Computed values

HSE06 ΔSCF on r2SCAN+rVV10 geometries predicts that an As atom (in AsH2; bonded to 2 H, and to Si of the surface) of reacted AsH3 (split into AsH2 (on Si) and H (on Si)) on Si0.5Ge0.5(100)-p(2×2) (clean, asymmetric-dimer model) (coverage 0.82 per nm²) (remark: its lab check passed, but had no case like this; one random arrangement of the alloy; its calibration, in a metal, may not carry over; other products may be lower) has an As 3d5/2 core ionization energy (relative to the vacuum level of the surface with no adsorbate, calibrated using one experimental peak) of 46.24 eV.